With LDA, we obtain for the 8-formula-unit SrTiO3 perovskite supercell with 2 Nd substituted for Sr and 2 Al for Ti (one quasi-random cell, stress-free) (remark: not checked against measurements) an energy relative to 0.75 perovskite SrTiO3 + 0.25 perovskite NdAlO3 of 48.7 meV per formula unit.